First-principles data

DFT-HSE06 gives the oxygen interstitial (Oᵢ) in zinc-blende AsIn (μi = μi(pure element) for every species) (remark: a lower state may be missing; not checked against measurements) a formation energy with Fermi level in mid gap of -0.48 eV, a most stable charge with Fermi level in mid gap of 0.00 e and a formation energy with Fermi level at valence band top (charge 0) of -0.48 eV.
B2GP-PLYP-D3(BJ)//ωB97X-D3(BJ) predicts that the gas-phase dissociation TiCl2(NEtMe) → TiCl2 + NEtMe (remark: not checked against measurements) has a bond dissociation energy at 0 K of 3.51 eV.
rev-vdW-DF2 gives TiBr adsorbed on Si-terminated C54-TiSi2(111) a shortest bond from adsorbate Ti to surface Si of 2.57 Å, a shortest bond from adsorbate Ti to surface Ti of 2.70 Å and a Ti-Br bond length within the adsorbate of 2.37 Å.
ωB97M-V/SMD//B3LYP-D4 with no outer waters gives aqueous [Zn(C7H6N2)(H2O)5]²⁺ (octahedral, singlet, ligand bound by 1 ring N, protonated at ring N; ligand, in any protonation state: benzimidazole) a HOMO energy of -9.040 eV, a LUMO energy (may be a diffuse state) of 0.364 eV, a continuum solvation energy of -812.2 kJ/mol and a dipole moment (about the center of mass) of 10.92 D.
ωB97X-D3(BJ) predicts that the protonolysis reaction CuI(g) + N₂H₄(g) → Cu(NH₂NH)(g) + HI(g) has a Cu-I distance (reacting bond in the first reactant) of 2.37 Å, a Cu-I Mayer bond order (reacting bond in the first reactant) of 1.04, a Hirshfeld charge on the Cu in the first reactant of 0.36 e, a H-N distance (reacting bond in the second reactant) of 1.02 Å and a H-N Mayer bond order (reacting bond in the second reactant) of 0.99.
optB88-vdW//rev-vdW-DF2 gives an adlayer of Cp on Si-terminated Mo5Si3(110) (1.01 nm² cell) (remark: not checked against measurements) a mean formation energy per adsorbate (1.0 per nm², against CH4(g) and H2(g)) of 5.18 eV, a mean formation energy per adsorbate (2.0 per nm², against CH4(g) and H2(g)) of 5.20 eV, a mean formation energy per adsorbate (3.0 per nm², against CH4(g) and H2(g)) of 5.25 eV, a mean formation energy per adsorbate (4.0 per nm², against CH4(g) and H2(g)) of 5.37 eV and a mean formation energy per adsorbate (5.0 per nm², against CH4(g) and H2(g)) of 5.64 eV.
harmonic transition-state theory on optB88-vdW//rev-vdW-DF2 predicts that the reaction AlH(CH3)2* → Al(CH3)2* + H* on Al-terminated θ-CuAl2(001) precovered with 2.2 acac per nm² (1.83 nm² cell, acac: acetylacetonate) (remark: the same calculation in rev-vdW-DF2 missed its lab check on clean surfaces' barriers; the surface itself rearranges; the layer has a lower arrangement that the search missed; counts from the reactant's rearranged layer) has a log10 of the backward rate constant in s⁻¹ (300 °C, per site at unit coverages) of 8.9.
DD-PBE0 on HSE06 geometries gives a substitutional scandium impurity at the hafnium site (ScHf) in monoclinic HfO₂ in P2₁/c (charge 0, spin 1/2, about C1 symmetry, nucleus: Hf with 7 O at 2.03 to 2.21 Å, 2.14 Å from the atom with the most spin) (remark: a lower, rearranged state exists) a net spin on the atom (in its Voronoi cell) of -0.013 electrons.
rev-vdW-DF2 gives Sn-substitutional Se in freestanding ML 1T-SnSe₂ a most stable charge with Fermi level in mid gap of 0.00 e.
PBE0-D3(BJ) gives the gas-phase reaction Se(NEtMe)2 → SeH(NEtMe) + MeN=CHMe (remark: not checked against measurements) an activation enthalpy at 298 K (one step) of 173.6 kJ/mol and an activation entropy at 298 K and 1 bar (one step) of 1 J/(mol K).
HSE06//r²SCAN+rVV10 gives the reaction OH(surface) + HF(g) → F(surface) + H2O(g) on a-InGaZnO₄ with surface OH (rearranged structure) after OH → F exchange at 3.4 sites/nm² (1.16 nm^2 surface supercell) (remark: not checked against measurements; one patch of a glass that a learned potential made) a mean reaction energy (from zero up to this coverage) of -0.28 eV and a mean reaction energy (from 1.7 per nm² up to this coverage) of -0.14 eV.
r²SCAN-D4//ωB97X-D3(BJ) predicts that the gas-phase ion-pair formation e⁻ + RuI2 → RuI⁺ + I⁻ + e⁻ (remark: not checked against measurements) has a thermochemical threshold energy at 0 K of 7.65 eV.
ωB97M-V//ωB97X-D3(BJ) predicts that the gas-phase dissociative ionization e⁻ + BMe3(NMe3) → BMe2(NMe3)⁺ + CH3 + 2 e⁻ (remark: not checked against measurements) has a thermochemical threshold energy at 0 K of 8.21 eV.
DFT-PBEsol predicts that Ir (fcc) sigma-7 (321)[1̄11] symmetric tilt grain boundary with O solute (solute coverage of one atom per 0.83 nm²) (remark: the same calculation in r2SCAN missed its lab check) has a segregation energy from a substitutional site in bulk Ir (negative if bound) (most stable site) of -1.32 eV.
r²SCAN-D4//ωB97X-D3(BJ) predicts that the gas-phase dissociative electron attachment e⁻ + Al(tBu)2 → Al(tBu) + tBu⁻ (remark: not checked against measurements) has a thermochemical threshold energy at 0 K of 1.61 eV.
HSE06 (relaxed in HSE06) gives O vacancy in amorphous In–Ga–Zn–O with a cation ratio In:Ga:Zn of 1:1:4 (realization no. 2 of the 156-atom cell, electron chemical potential at the CBM, atomic reference ½O₂) (remark: a learned potential made the glass; not checked against measurements; corrected for the glass's own relaxation) a formation energy at the most stable site (charge +2) of 2.00 eV.
DFT-r2SCAN gives the phosphorus–hydrogen complex (P_{Si}–Hᵢ) in zircon-type HfO₄Si (minimum-energy configuration at every charge state) (remark: not checked against measurements) a lowest principal value of the elastic dipole (positive if it expands the crystal) (charge -2, Fermi level at the valence band top) of 3.1 eV, a middle principal value of the elastic dipole (positive if it expands the crystal) (charge -2, Fermi level at the valence band top) of 8.9 eV and a highest principal value of the elastic dipole (positive if it expands the crystal) (charge -2, Fermi level at the valence band top) of 25.0 eV.
ωB97M-V without VV10//ωB97X-D3(BJ) gives gaseous Sn(NEtMe) (name: (ethylmethylamido)tin) (remark: not checked against measurements) a mean static electronic polarizability of 15.0 Å³.
DFT (LDA) predicts that polar orthorhombic (Pca21) Hf₀.₅Zr₀.₅O₂ with Ge on 9.38% of the cation sites (unstressed, one Zr₁₅Hf₁₄Ge₃O₆₄ SQS, uniform polarization inversion, polar → tetragonal → reversed polar) (remark: not checked against measurements) has a switching barrier of 28.6 meV per formula unit, an energy of the reversed state relative to the start, with the dopants left in place of 17.8 meV per formula unit and a spontaneous polarization (half the charge switched along c) of 44.9 μC/cm².
RPBE on r²SCAN geometries gives Cu-for-Ta substitution in amorphous Ta₅₀C₂₅N₂₅ (site average) (remark: not checked against measurements; a learned potential made the glass) a substitution energy (against bulk Cu and bulk Ta) of 1.83 eV.
transition-state theory on rev-vdW-DF2//r²SCAN+rVV10 predicts that HfCl4 adsorbed on a full inhibitor layer of 3-hexyne (bound by hexyne + H* → C6H11*; 2.8 per nm²), less one molecule per cell, on Cu₂O(100) with a bridging OH density of 5.6 nm⁻², as a model of the native oxide on Cu (simulation cell cross-section 1.43 nm²) (remark: not checked against measurements; with estimated vibrations) has a Arrhenius activation energy of molecular desorption (250 °C) of 0.96 eV, a log10 of the rate constant of molecular desorption in s⁻¹ (150 °C) of 5.6, a log10 of the rate constant of molecular desorption in s⁻¹ (250 °C) of 7.9 and a log10 of the rate constant of molecular desorption in s⁻¹ (350 °C) of 9.3.
r²SCAN on HSE06 geometries predicts that the magnesium–nitrogen complex (MgSi–NO) in alpha-quartz O₂Si in P3₂21 (charge 0, spin 1/2, about C1 symmetry, nucleus: Si with 4 O at 1.60 to 1.71 Å, 2.87 Å from the atom with the most spin) has a net spin on the atom (in its Voronoi cell) of 0.007 electrons.
DFT-HSE06 gives Mo on Sn's site in α-SnO in P4/nmm (with the pure elements as reservoirs) (remark: an unsure finite-size correction; a hybrid suits this metal reservoir poorly; not checked against measurements) a formation energy with Fermi level in mid gap of 1.61 eV, a most stable charge with Fermi level in mid gap of 0.00 e, a formation energy with Fermi level at valence band top (charge +1) of 1.51 eV and a formation energy with Fermi level at valence band top (charge 0) of 1.61 eV.
rev-vdW-DF2 gives CO adsorbed on Si-terminated IrSi(011) (axes b < a < c) a shortest bond from adsorbate C to surface Ir of 2.01 Å and a C-O bond length within the adsorbate of 1.18 Å.
RPBE//rev-vdW-DF2 gives the elementary step CHOH* → COH* + H* on the Al-terminated (110) surface of γ-TiAl an activation barrier from the adsorbed reactant of 0.31 eV.
ωB97M-V//ωB97X-D3(BJ) gives the gas-phase dissociation (CH2SiH2)3⁺ → C3H11Si3 (SMILES [CH]1[SiH2]C[SiH2]C[SiH2]1) + H⁺ (parent molecule: 1,3,5-trisilacyclohexane) (remark: not checked against measurements) a dissociation energy at 0 K of 8.28 eV.
r²SCAN with half a core hole gives an O atom (neighbours Zn at 1.93 Å (which has 4 O), Zn at 1.94 Å (4 O), In at 2.08 Å (5 O), In at 2.37 Å (6 O)) in In-Ga-Zn oxide (amorphous, 4:1:1 metal atomic ratio) (quenched structure 1, no defects, broadening of 1 eV, energy axis shifted so the ZnO peak matches experiment) (remark: such values missed their lab check; a learned potential made the glass) an onset of the O K-edge absorption (where the cross-section reaches 0.25 Mb) of 531.97 eV, a centroid of the O K-edge absorption (over 528 to 548 eV) of 538.69 eV, a peak energy of the O K-edge absorption (1st of 2 peaks) of 534.6 eV and a peak energy of the O K-edge absorption (2nd of 2 peaks) of 537.7 eV.
vdW-DF2 predicts that (dimethylamino)silane on clean Ni(111) (coverage 1.20 per nm², reacted: split into SiC2H8N (on Ni) and H (on Ni), 1 Si-H bond opened) has a shortest bond from adsorbate Si to surface Ni of 2.25 Å.
HSE06-D3(BJ)//r²SCAN+rVV10 gives the reaction Cl* + H* → HCl(g) (recombinative desorption) at neighbouring atoms of two dimers in one row (Si-Cl and Sn-H) on otherwise H-covered Si(001)-2×1 (2.36 nm² cell) (remark: r2SCAN+rVV10 missed its lab check on barriers; the saddle may be that of another motion) an activation barrier of 2.23 eV, a reverse barrier (from the adsorbed products) of 0.04 eV and an overall barrier (largest rise from any state to a later one, desorption included) of 2.55 eV.
DFT-HSE06 predicts that copper hopping between interstitial positions in fluorite CaF₂ (path: the lowest for long-range travel, charge +1) (remark: not checked against measurements) has a lowest principal value of the saddle's elastic dipole less the ground state's orientation average (positive if it expands the crystal) of 1.1 eV, a middle principal value of the saddle's elastic dipole less the ground state's orientation average (positive if it expands the crystal) of 8.5 eV and a highest principal value of the saddle's elastic dipole less the ground state's orientation average (positive if it expands the crystal) of 14.1 eV.
rev-vdW-DF2 predicts that an ordered monolayer of the phosphonic acid C12H24F3O3P (R-PO(OH)2 → RPO3H* + ½ H2, R = 12,12,12-trifluorododecyl) on clean copper (111) surface (grafting density 3.04 molecules/nm², 1 per simulation cell) (remark: this kind of calculation missed its lab check; such tilts were far too large) has a tilt of the tails from the surface normal of 58 degrees.
rev-vdW-DF2 on r²SCAN+rVV10 geometries predicts that the reaction S-S + HF → S-F + H-S of one molecule with one S-S bond in GeS₂ with an amorphous structure (minimum over the sampled bonds of this type) (remark: the same calculation in r2SCAN+rVV10 missed its lab check on reaction energies; a learned potential made the glass) has a reaction energy (from the free gas and the empty glass, negative if favourable) of 0.82 eV.